Computed values

compound; symmetry; theory; width of hyperbolic range [eV]; mean interband ε2 from 800 to 2500 nm
copper telluride (CuTe2); Pnnm, #58; r²SCAN+rVV10; 0.00; 19
Ca3NiIn3Sn2; P-62m; r2SCAN; 0.00; 29
barium platinum germanide (Ba3Pt4Ge4); Immm, #71; r2SCAN; 0.00; 29
calcium iridium zinc germanide (CaIrZnGe); R3m, #160; r2SCAN; 0.00; 30
strontium zirconium selenide (SrZr4Se8); R-3m, #166; r²SCAN+rVV10; 0.72; 0.41
Pd7SnAs2Te2; I4/mmm; r2SCAN; 0.34; 42
intermetallic Ba2Rh2Zn3; C2/m, #12; r2SCAN; 0.00; 35
Hf2TaCo; P4/mmm; r2SCAN; 0.00; 38
intermetallic AgZnAl4; C2/m, #12; r2SCAN; 0.00; 57
K3La2ThS6; C2/m; r²SCAN+rVV10; 0.00; 0.89
magnesium rhodium silicide (MgRhSi); P4/nmm, #129; r2SCAN; 0.00; 19
intermetallic Mg8AuGa2; Immm, #71; r2SCAN; 0.00; 41